Simulation summary

| formula | symmetry | case | functional | average outward displacement of the defect's nearest neighbors [Å] | largest displacement of a host atom [Å] |
|---|---|---|---|---|---|
| GaAl2PAs2 | P3m1 | neutral As vacancy (next to 3 Al and 1 Ga), under +1.5% of biaxial strain in the (0001) plane (on the ordered crystal's own axes), 24-atom cell | PBE | -0.129 | 0.475 |
| beta-NaS | P6_3/mmc | neutral Na vacancy (V(Na)) (site 1 of 2), under +1% of biaxial strain in the (0001) plane, 32-atom cell | PBEsol | 0.087 | 0.155 |